Calculated properties

derived from a calculation of masses (PBEsol's bands fitted to HSE06's, without spin-orbit coupling) run on ZrSeS (P21/m) finished: HSE06 limited electron DOS mass = 1.15 m_0
derived from a calculation of masses (PBEsol's bands fitted to HSE06's, without spin-orbit coupling) run on hexagonal HSeY (No. 187) finished: HSE06 limited electron DOS mass = 0.28 m_0
derived from a calculation of masses (PBEsol's bands fitted to HSE06's, without spin-orbit coupling) run on trigonal Mg₅Sb₄Sr (No. 164), carriers: electrons finished: HSE06 limited electron DOS mass = 1.44 m_0
derived from a calculation of masses (PBEsol's bands fitted to HSE06's, with spin-orbit coupling) run on trigonal GeHP (No. 156) finished: HSE06 limited electron DOS mass = 1.18 m_0